With PBEsol ΔSCF on r²SCAN geometries, we obtain for a zinc vacancy in zinc-blende ZnSe (charge -2, atom: Zn with 4 Se at 2.38 to 2.49 Å, 3.9 Å from the defect) (remark: such values missed their lab check, which had only other elements) a binding-energy shift of the Zn 2p photoemission peak from its position in the defect-free material of -0.74 eV.

Calculations on a near-interface Si dangling bond with two Si and one Ge back-bonds at SiO<sub>2</sub> on Si-strained Si<sub>0.5</sub>Ge<sub>0.5</sub>(001) (0.8 Å into the Si0.5Ge0.5 from interface 2, total charge 0, reaction: Si• + NH3 → Si-NH2 + H) with LC-ωPBE + transition-state theory with a kT/h prefactor (remark: one path at one site in one model; the bonds that change differ from those named; the released atom ends up bonded, not free; not checked against measurements) yield a log10(k<sub>f</sub>/s⁻¹) with zero-point energy correction at 125 °C of -4.4, a log10(k<sub>f</sub>/s⁻¹) with zero-point energy correction at 400 °C of 2.9, a log10 of the backward rate constant in s⁻¹, including ZPE correction, at 125 °C of -0.1 and a log10 of the backward rate constant in s⁻¹, including ZPE correction, at 400 °C of 5.4.

Calculations on a bilayer of α-In2Se3-type In2S3 (fourfold side down) on α-In2Se3-type In2S3 (fourfold side up) in AcBbA AbBcA stacking (at -2% biaxial strain, sites lettered from the bottom, anions in capitals) with r²SCAN+rVV10 (remark: not checked against measurements; a layer's own planes slip at some shifts, so it may keep its form only by symmetry) yield a stacking energy relative to AcBbA BcCaB of 79.62 meV per unit cell and an interlayer distance between facing atomic planes of 3.761 Å.

Calculations on the band of the antisymmetric C-H stretch of CH3 bonded to N (mixed with the antisymmetric C-H stretch of CH3 bonded to C; the higher in wavenumber of 2 such; one mode per cell) at the reacting site after the step Si-H* + Hf(NEtMe)4 → Si-Hf(NEtMe)3* + HNEtMe on hydrogen-terminated Si<sub>0.5</sub>Ge<sub>0.5</sub>(100) (2×1 reconstruction, one hydrogen atom at each end of every dimer) (1.2 nm² cell) with PBEsol (remark: not checked against measurements; one random arrangement of the alloy; the product may have lower forms; rough, from few k-points) yield an infrared intensity per cell, sum of the two in-plane polarizations of 21 km/mol.

Calculations on oxygen substituting for carbon at a double Shockley-type stacking fault on (0001), (6,2) in Zhdanov notation, in SiC in P6<sub>3</sub>mc (4H polytype, Zhdanov numbers counted towards the Si face, charge 0) with r²SCAN (remark: not checked against measurements; a lower structure may be missing) yield an E<sub>seg</sub> at the site nearest the fault plane, negative for binding of -0.441 eV.

Calculations on an In atom (with a share of the trapped electrons; neighbours O at 2.19, 2.22, 2.32 and 2.33 Å; nearest metal Ga at 2.78 Å; 2.63 Å from the defect) at interstitial H (charge -1; as a hydroxyl; nearest metals Ga at 2.4 Å, In at 2.6 Å, Ga at 2.7 Å, Ga at 2.9 Å and Ga at 2.9 Å) in amorphous In-Ga mixed oxide with a molar In-to-Ga ratio of 1:5 with r²SCAN (remark: such values missed their lab check, which had only other elements; a learned potential made the glass; metals trap two of the electrons, and in HSE06 such forms are almost never as stable as charge +1) yield a ¹¹⁵In quadrupolar coupling constant C_Q of -343 MHz and an asymmetry η<sub>Q</sub> of the quadrupole coupling tensor of 0.69.

Calculations on iron on the gallium site paired with carbon on the oxygen site in monoclinic Ga<sub>2</sub>O<sub>3</sub> (in its lowest form at each charge) with DD-r²SCAN (remark: not checked against measurements) yield a relaxation volume in charge state +1 with the Fermi level at the valence band maximum of 6.5 Å³ and a ΔV<sub>rel</sub> (q = +1, E<sub>F</sub> = E<sub>C</sub>) of 13.6 Å³.

Calculations on the dissociation Si<sub>3</sub>H<sub>8</sub>* → SiH<sub>3</sub>SiH<sub>2</sub>SiH<sub>2</sub>* + H* on the mixed Ru/Si-terminated RuSi(110) surface (CsCl structure) precovered with 3.1 PF<sub>3</sub> per nm² (0.97 nm² cell) with RPBE//rev-vdW-DF2 (remark: an adsorbate has partly split; it may split as it lands) yield an E<sub>TS</sub> − E<sub>IS</sub>, with the adsorbed reactant as initial state of 0.34 eV.